the reaction CCCC* → CCC* + C* on Si-terminated NbSi2(10-12); RPBE//rev-vdW-DF2 (remark: not checked against measurements; the surface itself rearranges); reaction energy (each species adsorbed separately): 0.48 eV
CoSi2, (331) surface, fluorite structure, unreconstructed, terrace ending in a whole Si-Co-Si layer, vicinal to (111), third lowest-energy edge termination in PBEsol at midway chemical potentials, whose least coordinated atom is Co with 4 neighbours, with 1 fewer Si atom per period than the crystal and its terraces would have; r2SCAN+rVV10 on rescaled PBEsol geometries (remark: not checked against measurements; run without spin, though a magnetic state lies lower); surface energy (chemical potentials midway between the pure elements' limits): 2.67 J/m²
freestanding (100)-oriented Hf0.5Zr0.5O2 thin film 6 cation layers thick, cut from the ferroelectric orthorhombic Pca2_1 phase, each surface takes up 1 O as peroxide per 26 Å² cell, polar direction c, Hf and Zr ordered in alternate layers; r2SCAN on r2SCAN+rVV10 geometries (remark: not checked against measurements); surface energy (mean of both faces, relative to the crystal and free O2 at 0 K): 1.65 J/m²; energy relative to the bulk monoclinic (P21/c) phase and free O2 at 0 K: 491.8 meV per cation; energy of the crystal that it was cut from relative to the bulk monoclinic (P21/c) phase: 54.6 meV per cation; energy change from the bare film (per O added as a peroxide, taking up O2, negative if favorable): 0.073 eV; vacuum level at the polarization's positive face minus that at its negative face: -0.18 eV
aqueous cleavage of the Si-O bond of SiH3-OSiH3 (a cluster model of hydrogen silsesquioxane) by water (helped by H3PO4), 3 more waters included explicitly, 1 mol dm⁻³ etchant, proceeds directly with no adduct; PBE0-D3(BJ)/SMD//B3LYP-D4 (remark: this method missed its lab check); Gibbs energy barrier at 25 °C (largest rise from the reactants or any minimum reached first): 70.1 kJ/mol; log10 of the Eyring rate per bond in s⁻¹ (25 °C, 1 mol/L of etchant): 0.5
alpha-PbO2-type polymorph of TiO2 with 2 zinc and 4 tantalum co-substituted for titanium in every 12 formula units, minimum-energy configuration among those examined, at zero applied stress; HSE06 on r2SCAN+rVV10 geometries (remark: the same calculation in r2SCAN+rVV10 missed its lab check; these methods wrongly put other TiO2 phases below rutile; the α-PbO2-type cell's phonons weren't tested); energy relative to the rutile phase: -9.7 meV per formula unit
reaction Ru(chd)(CO)3* → Ru(cyclo[CH2CHCHCHCHCH])(CO)3* + H* on Ru(0001) precovered with 7.5 NH per nm², 1.59 nm² cell, chd: 1,3-cyclohexadiene; harmonic transition-state theory on rev-vdW-DF2 (remark: this method missed its lab check on clean surfaces' barriers; a lower path, on which other bonds change too, may exist; may be too fast, as any rise to the separated fragments isn't counted); log10 of the forward rate constant in s⁻¹ (200 °C): -1.9; log10 of the forward rate constant in s⁻¹ (300 °C): 0.9; log10 of the forward rate constant in s⁻¹ (400 °C): 2.8; log10 of the reaction probability per collision from the gas (300 °C, if the layer doesn't block it): 0.0
amorphous In-Ga-Zn oxide (In:Ga:Zn = 1:3:6), Ga atom (neighbours O at 1.78, 1.90, 1.93 and 1.97 Å; nearest metal Ga at 2.84 Å; 2.37 Å from the defect) at an O vacancy (charge +2; the missing O was bonded to 1 Ga and 2 Zn; nearest metals Zn at 1.9 Å, Ga at 2.4 Å, Zn at 2.5 Å, Ga at 2.8 Å and Zn at 3.6 Å); r2SCAN ΔSCF (remark: not checked against measurements; a learned potential made the glass; without the cell's charged background, about 0.2 eV higher per unit of positive charge); core-level Ga 2p binding-energy shift (relative to its element's mean in the defect-free film): 0.57 eV
the gas-phase ion-pair formation e⁻ + Si(SiMe3)F3 → SiF3⁻ + SiMe3⁺ + e⁻; r2SCAN-D4//ωB97X-D3(BJ) (remark: not checked against measurements); thermochemical threshold energy at 0 K: 7.61 eV
ZnO (P63mc) with H on 2.78% of the O sites (1.2×10²¹ cm⁻³), periodic array of neutral dopants, at the undoped r2SCAN lattice, site symmetry 3m, no spin-orbit coupling; TASK on r2SCAN geometries (remark: the same calculation in HSE06 missed its lab check; another form is close in energy, and other methods may prefer it); calculated change in the band gap on doping (between the host-like band edges): 0.150 eV
gas-phase reaction [Mg(iBu)2]2 → 2 Mg(iBu)2; a collision-limit estimate on ωB97M(2)//PBE0-D3(BJ) (remark: not checked against measurements); log10 of an upper bound on the high-pressure rate constant in s⁻¹ (200 °C): 8.8; log10 of an upper bound on the high-pressure rate constant in s⁻¹ (300 °C): 10.7; log10 of an upper bound on the high-pressure rate constant in s⁻¹ (400 °C): 12.0
polar orthorhombic (Pca21) HfO2 with Ce on 3.12% of the cation sites, stress-free, one quasi-random Hf31CeO64 cell, uniform polarization reversal with oxygen crossing the cation planes, through Pbcm; DFT (r2SCAN) (remark: not checked against measurements); switching barrier: 179.7 meV per formula unit; energy of the reversed state relative to the start, with the dopants left in place: -0.1 meV per formula unit; spontaneous polarization (half the charge switched along c): 69.9 μC/cm²
aqueous Ge(OGeH3)(OH)2-OGeH3 + H2O2 reaction (Ge–O cleaved, etchant O–O bond preserved, GeO2 cluster model), 3 added explicit waters, c(etchant) = 1 mol/L, along the associative path; ωB97M-V/SMD//B3LYP-D4 (remark: this method missed its lab check; a lower path may exist); gas-phase electronic part of the Gibbs energy barrier at 25 °C: -26.3 kJ/mol; continuum solvation part of the Gibbs energy barrier at 25 °C: 37.9 kJ/mol; zero-point part of the Gibbs energy barrier at 25 °C: 1.6 kJ/mol; thermal enthalpy part of the Gibbs energy barrier at 25 °C: -6.6 kJ/mol; entropic (-TΔS) part of the Gibbs energy barrier at 25 °C: 69.5 kJ/mol
AuAl2 (Fm-3m), Au vacancy; RPBE (remark: the same calculation in r2SCAN missed its lab check on diffusion in compounds); migration barrier: 1.49 eV; activation energy of diffusion, formation plus migration (stoichiometric crystal at 300 °C): 3.33 eV
amorphous HfO2 with 6.7 OH per nm², (cyclopentadienyl)tris(dimethylamido)hafnium adsorbed on a full inhibitor layer of 2,2,6,6-tetramethyl-3,5-heptanedione (enol) (bound by Hthd + OH* → C11H19O2* + H2O; 1.7 per nm²), 1.19 nm² cell; rev-vdW-DF2//r2SCAN+rVV10 (remark: not checked against measurements; one patch of a glass that a learned potential made); molecular adsorption energy (negative if bound): -0.67 eV
reduced-density amorphous InGaZnO4 (ρ = 5.24 g cm⁻³), In atom (neighbours O at 2.04, 2.09, 2.10 and 2.10 Å; nearest metal Zn at 3.21 Å; 4.87 Å from the defect) at an O vacancy (charge +1; the missing O was bonded to 1 Ga and 2 Zn; nearest metals Ga at 1.9 Å, Zn at 2.3 Å, Zn at 2.3 Å, Zn at 3.1 Å and In at 3.7 Å); LAK on r2SCAN geometries (remark: a learned potential made the glass; this form is never the stable one in HSE06); net s spin on the atom (in its PAW sphere): 0.002 electrons; net p spin on the atom (in its PAW sphere): 0.001 electrons; net d spin on the atom (in its PAW sphere): 0.000 electrons
gas-phase AlBr3 fragmenting into AlBr2 and atomic bromine; CCSD(T)//ωB97X-D3(BJ) (remark: not checked against measurements); bond dissociation energy at 0 K: 4.19 eV